DFT results

Compound  Case  Theory  Remark  Result
silicon-I  pair made of a H interstitial defect and substitutional Zn (Hᵢ–Zn_Si), charge -1, Cs symmetry, local vibrational mode: the highest of 2, mainly a stretch of Si-H  PBEsol at r2SCAN's lattice  rough, as the stretch pulls hard on its neighbours  vibrational wavenumber in the harmonic approximation using a cell with 64 sites and a single k point 1808 1/cm
(101) surface of α-cristobalite SiO₂ with 4.9 Q³ silanols/nm²  band of the bend of OH bonded to Si (the 3rd highest in wavenumber of 3 such; one mode per cell) at the reacting site after the step O-SiH2I* + H2O → O-SiH2(OH)* + HI (earlier: SiH2I2 binds at O-H and loses I as HI), cell area 1.6 nm²  r2SCAN+rVV10  such values missed their lab check in r2SCAN+rVV10; the product may have lower forms  harmonic vibrational frequency 912 1/cm; harmonic frequency with H replaced by D 662 1/cm
β-Si₃N₄(0001) functionalized with NH₂ at 6.0/nm² and NH at 6.0/nm²  band of the bend of NH bonded to two Si (mixed with the Si-N stretch of NH2 bonded to Si; the 3rd highest in wavenumber of 3 such; one mode per cell) at the reacting site after the step N-H* + SiMe2(NMe2)2 → N-SiMe2(NMe2)* + HNMe2, cell area 1.5 nm²  r2SCAN+rVV10  such values missed their lab check in r2SCAN+rVV10; the product may have lower forms  harmonic vibrational frequency 861 1/cm
wurtzite aluminum nitride  pair made of a H interstitial defect and a H interstitial defect (Hᵢ–Hᵢ), charge 0, C3v symmetry, local vibrational mode: the 3rd highest of 3, mainly a rattling of the whole H2 molecule  HSE06 at r2SCAN's lattice  -  harmonic frequency 973 1/cm